compound & system & theory & shortest bond from adsorbate C to surface Rh [Å] & shortest bond from adsorbate O to surface Rh [Å] & C-H bond length within the adsorbate [Å] & C-O bond length within the adsorbate [Å] & O-H bond length within the adsorbate [Å] \\
\hline
CH2OH adsorbed on Rh(111) precovered with 1.9 (MeCp) per nm² & 1.57 nm² cell & rev-vdW-DF2 & 2.06 & 2.35 & 1.10 & 1.46 & 0.99 \\